Simulation summary

Hf2 Se3 Te1 in #6, neutral antisite Se on the Te sublattice, vs. pure elements, 24 atoms/cell by MACE-MPA-0 (machine-learned potential) (remark: doubtful: it includes the strain energy of another functional's geometry) → formation energy -0.82 eV
Li3Hg2In3Se6S2 in P1 by HSE06 → crystal density 5.175 g/cm3, mean nearest-neighbour distance 2.512 Å, a 5.965 Å, b lattice parameter 5.995 Å, lattice parameter c 11.71 Å, mean interatomic distance between selenium and its 4 nearest neighbouring atoms 2.601 Å
La1 Mo2 O8 Rb1 in #126, substitutional Ca impurity at the Rb site, 1/4 substitution by PBEsol → energy of substitution -0.67 eV
Ga2 Mo1 Ni9 in #123, neutral Ga-site vacancy, 48 atoms per supercell by HSE06 → density of electronic states g(E) within roughly 0.4 eV on either side of the Fermi level 0.481 states/eV per atom
Sn3Bi6SbAs2 in C2/m by r²SCAN (remark: doubtful: the cell and its end members may not have kept one structure) → SnBi2Sb–SnBi2As mixing energy (R-3m endmembers as reference) 4.763 meV/atom
Zn2SnAs3 in Cc, neutral Zn vacancy (site 1 of 2), 36-atom cell by HSE06 → density of electronic states g(E) within roughly 0.4 eV on either side of the Fermi level 0.226 states/eV per atom
Ge1 I1 K1 O6(11-20) in #149, film 5.0 angstroms in thickness by LDA (remark: doubtful: it includes the strain energy of another functional's geometry) → specific surface energy 0.97 J/m²
Sc1 Si1 Zr1 in #189, neutral antisite Sc on the Si sublattice (next to 6 Sc and 3 Zr), vs. pure elements, 27 atoms/cell by OFR2 (remark: doubtful: it includes the strain energy of another functional's geometry) → formation energy 3.56 eV
In1 Nb6 Ta1 in #200, substitutional Ag impurity at the In site, 1/4 substitution by r²SCAN → density of electronic states g(E) within roughly 0.4 eV on either side of the Fermi level 1.001 states/eV per atom
Ba3 La1 O4(010) in #31, film 7.6 angstroms in thickness by LDA (remark: doubtful: it includes the strain energy of another functional's geometry) → specific surface energy 0.39 J/m²
Au1 Pd4 W1(110) in #47, film 4.5 angstroms in thickness by HSE12 → work function Φ 4.96 eV
C2 Mo1 N1 Ti2 in #44 by optB88-vdW → density of electronic states g(E) within roughly 0.4 eV on either side of the Fermi level 0.389 states/eV per atom